a-InGaZnO4, O atom (bonded to 2 In and 1 Zn; 3.53 Å from the defect) at an O vacancy (charge +2; the missing O was bonded to 1 In, 1 Ga and 1 Zn; nearest metals Ga at 2.1 Å, Zn at 2.1 Å, In at 2.5 Å, Ga at 3.0 Å and Zn at 3.4 Å) | LAK on r²SCAN geometries (remark: such values missed their lab check; a learned potential made the glass) | ¹⁷O quadrupole coupling constant (C_Q) 4.62 MHz